Simulation summary

## In4NAs2Bi (#160)
DFT (PBEsol) results
remark: without LO-TO splitting
highest optical phonon frequency at Γ: 499 1/cm

## AlZrSiN (P63mc)
hybrid DFT (HSE06) results
remark: doubtful: it includes the strain energy of another functional's geometry
E_f: -0.29 eV per atom

## In2Al3N5 (#166), +2% uniaxial strain along [11-20], other dimensions held
AM05 results
calculated smallest direct gap: 2.269 eV

## Rh4Bi4Se3S (#146), -0.8% uniaxial strain along [11-20]
hybrid DFT (HSE06) results
calculated band-gap energy: 0.81 eV